Simulation summary

With DFT (PBEsol), we obtain for a (11-20) slab of BaHfO2 [R3m] (t_film = 5.5 Å) an E_surf of 0.21 J/m^2. Calculations on a (0001) slab of hexagonal close-packed Pd (t_film = 13.7 Å) with MEAM (force field) yield an E_surf of 1.38 J/m^2. Experimentally, Pd (fcc, Fm-3m) has a mean surface energy of 2.1 J/m². With PET-MAD-S 1.6 (machine-learned potential), we obtain for the (100) surface of TiMoN [I-4m2] (4.2 Å film) an E_surf of 2.10 J/m^2. Calculations on a (010) slab of CuGaSSe [Cc] (t_film = 11.5 Å) with DFT (PBE) (remark: doubtful: it includes the strain energy of another functional's geometry) yield an E_surf of 0.33 J/m^2. With DFT-LDA, we obtain for the (100) surface of TiNbSi4 [Pmma] (5.4 Å film) (remark: doubtful: it includes the strain energy of another functional's geometry) an E_surf of 1.97 J/m^2. Calculations on a (001) slab of O3SnZn [C2/m] (t_film = 5.9 Å) with DFT (PBEsol) yield an E_surf of 0.73 J/m^2. With DFT (PBE), we obtain for a (11-20) slab of AlO3Sc [R3c] (t_film = 7.6 Å) (remark: doubtful: it includes the strain energy of another functional's geometry) an E_surf of 1.41 J/m^2. Calculations on a (100) slab of O4SZn [I-4] (t_film = 5.0 Å) with DFT (PBEsol) (remark: doubtful: it includes the strain energy of another functional's geometry) yield an E_surf of 0.37 J/m^2. With r2SCAN+rVV10, we obtain for a (11-20) slab of FeNi [P-6m2] (t_film = 7.4 Å) (remark: doubtful: it includes the strain energy of another functional's geometry) an E_surf of 2.52 J/m^2. Calculations on a (11-20) slab of ordered MgS0.75Te0.25 [P3m1] (t_film = 4.2 Å) with PET-OMat-S (machine-learned potential) yield an E_surf of 0.32 J/m^2. Calculations on a (010) slab of PdPtSi2 [Pmn21] (t_film = 16.6 Å) with DFT-LDA yield an E_surf of 1.92 J/m^2. Calculations on a (010) slab of NiPdSi2 [Pmn21] (t_film = 5.3 Å) with AM05 (remark: doubtful: it includes the strain energy of another functional's geometry) yield an E_surf of 2.01 J/m^2. Calculations on a (001) slab of Cu4S4Ti [I-42m] (t_film = 16.0 Å) with DFT (PBE) yield an E_surf of 0.26 J/m^2. Calculations on a (101) slab of In2Ni [I4/mcm] (t_film = 10.3 Å) with PET-OMat-S (machine-learned potential) yield an E_surf of 0.64 J/m^2. Calculations on the (100) surface of HfSi2 [Fddd] (6.3 Å film) with DFT (PBEsol) yield an E_surf of 2.29 J/m^2. With PET-OMat-S (machine-learned potential), we obtain for a (11-20) slab of CuPt-ordered In0.5Ga0.5Sb (t_film = 4.5 Å) an E_surf of 0.32 J/m^2. Calculations on the (010) surface of Na2MnCl4 [Pbam] (6.0 Å film) with PBE+U (remark: doubtful: it includes the strain energy of another functional's geometry) yield an E_surf of 0.22 J/m^2. Calculations on a (0001) slab of α-quartz O2Si [P3121] (t_film = 7.4 Å) with PW91 (remark: doubtful: it includes the strain energy of another functional's geometry) yield an E_surf of 2.17 J/m^2. Experimentally, O2Si (quartz, P3121) has a mean surface energy of 0.78 J/m² (powder). Calculations on the (11-20) surface of CaAl2PbSi [P3m1] (8.7 Å film) with DFT (PBEsol) (remark: doubtful: it includes the strain energy of another functional's geometry) yield an E_surf of 0.66 J/m^2. Calculations on a (110) slab of Al3CoNi2 [P4/mmm] (t_film = 6.0 Å) with DFT-LDA (remark: doubtful: it includes the strain energy of another functional's geometry) yield an E_surf of 2.19 J/m^2. Calculations on a (010) slab of GeN4Sn2 [P21/m] (t_film = 5.0 Å) with vdW-DF-cx (remark: doubtful: it includes the strain energy of another functional's geometry) yield an E_surf of 1.73 J/m^2. With optB86b-vdW+U, we obtain for a (110) slab of marshite (CuI) (t_film = 10.5 Å) (remark: doubtful: it includes the strain energy of another functional's geometry) an E_surf of 0.27 J/m^2. Calculations on a (11-20) slab of B2NP [R3m] (t_film = 7.2 Å) with PET-OMat-S (machine-learned potential) yield an E_surf of 0.49 J/m^2. With MACE-MPA-0 (machine-learned potential), we obtain for the (100) surface of IrPtGe2 [Pmn21] (7.3 Å film) an E_surf of 1.28 J/m^2. Calculations on the (11-20) surface of CuPt-ordered In2SbAs [R3m] (4.5 Å film) with MACE-MPA-0+D3(BJ) (machine-learned potential) yield an E_surf of 0.52 J/m^2. Calculations on a (110) slab of Al3CoTi2 [P4mm] (t_film = 4.1 Å) with MACE-MPA-0 (machine-learned potential) yield an E_surf of 1.57 J/m^2. With WC, we obtain for a (110) slab of NiSi [Pmmn] (t_film = 8.9 Å) (remark: doubtful: it includes the strain energy of another functional's geometry) an E_surf of 1.16 J/m^2. With DFT (PBE), we obtain for a (11-20) slab of La3LuO6 [P3m1] (t_film = 7.7 Å) an E_surf of 0.87 J/m^2. Calculations on a (010) slab of As4Ga3In3Sb2 [Cm] (t_film = 6.4 Å) with DFT-LDA (remark: doubtful: it includes the strain energy of another functional's geometry) yield an E_surf of 0.71 J/m^2. Calculations on a (010) slab of AlMo [Cmmm] (t_film = 8.7 Å) with DFT (PBE) yield an E_surf of 1.91 J/m^2. With PET-OMAD-S (machine-learned potential), we obtain for a (100) slab of O4TiW [I-4m2] (t_film = 7.8 Å) an E_surf of 1.12 J/m^2. Calculations on a (001) slab of Ni2PdSb4 [C2/m] (t_film = 15.9 Å) with DFT (PBE) (remark: doubtful: it includes the strain energy of another functional's geometry) yield an E_surf of 0.40 J/m^2.